Computed values

methylated a-SiO2 (SiOCH model) with 2.8 Si-CH3 and 1.4 OH per nm², reaction C2H3O2* + H* → AcOH at a full inhibitor layer of acetic acid (bound by AcOH + OH* → C2H3O2* + H2O; 0.7 per nm²), surface cell area 1.45 nm² by rev-vdW-DF2//r2SCAN+rVV10 (remark: r2SCAN+rVV10 missed its lab check on layers' densities and losses; a lower path may exist; one patch of a glass that a learned potential made; the products lie above the transition state; the saddle may be that of another motion; the slab may have a lower form) => activation barrier 0.81 eV
slab of Si(111) whose top-layer atoms are each capped with one H, etch step (*Si)GeH2(OH) + H2O(g) → *SiH + GeH2(OH)2(g) (H2O breaking the last Ge-Si back bond), cell area 1.15 nm² by r2SCAN+rVV10 (remark: this method missed its lab check on barriers; the reference surface relaxed to a lower form) => activation barrier (from the adsorbed state) 1.77 eV, transition-state energy (relative to the separated reactants) 1.41 eV, reverse barrier (from the adsorbed products) 1.43 eV